When Sc substituting for Co in C15 TiCo2 (Fd-3m) (1 in 16) is calculated with LDA, the density of states within about 0.4 eV of the Fermi level is 1.436 states/eV per atom.
We ran PBEsol on Mo_Hf in ordered Hf0.5Ti0.5Ga (#123) (1 in 8) and found that its density of states within about 0.4 eV of the Fermi level is 0.638 states/eV per atom.
When a neutral Cu vacancy (site 2 of 4) in AgCu8In3 (Cm) (36-atom cell) is calculated with HSE06, the density of states within about 0.4 eV of the Fermi level is 0.316 states/eV per atom.
When Ga substituting for Zn in Sr4Zn2AlSi5 (P-6m2) (1 in 6) is calculated with HSE06 (remark: doubtful: the cells may differ in a second way, such as a distortion that only some of them made, so their differences needn't come from the stated change), the density of states within about 0.4 eV of the Fermi level is 0.260 states/eV per atom.
When neutral V_Cu (next to 3 Bi, 2 Cu and 3 Sn) in Au2BiCu4Sn5 (#156) (36-atom cell) is calculated with HISS, the density of states within about 0.4 eV of the Fermi level is 0.292 states/eV per atom.
When Sr2CoO2Br2 (I4/mmm) is calculated with BEEF-vdW, the density of states within about 0.4 eV of the Fermi level is 0.324 states/eV per atom, the spin polarisation near the Fermi level is -73.77 % and the largest spin moment on one atom is 2.185 μB.
When ScZr5N6 (C2/m) is calculated with r2SCAN+D3(BJ), the density of states within about 0.4 eV of the Fermi level is 0.294 states/eV per atom.
We ran HSE06 on La2Ag2Al3 (C2/m) and found that its density of states within about 0.4 eV of the Fermi level is 0.511 states/eV per atom.
When neutral V_Sc (next to 3 S and 2 Se) in S4Sc8Se3 (#12) (30-atom cell) is calculated with r2SCAN, the density of states within about 0.4 eV of the Fermi level is 0.483 states/eV per atom.
We ran SOGGA11 on Al_Cu in orthorhombic CuLa2O4 (1 in 4) and found that its density of states within about 0.4 eV of the Fermi level is 0.100 states/eV per atom.
When Ta2WO6 (C2/m) is calculated with r2SCAN, the density of states within about 0.4 eV of the Fermi level is 0.474 states/eV per atom.
We ran PBEsol on neutral V_Ru in O6RuSr2Ti (#225) (40-atom cell) and found that its density of states within about 0.4 eV of the Fermi level is 0.376 states/eV per atom, its spin polarisation near the Fermi level is 26.74 %, its net spin moment of the cell is 4.738 μB and its largest spin moment on one atom is 0.868 μB.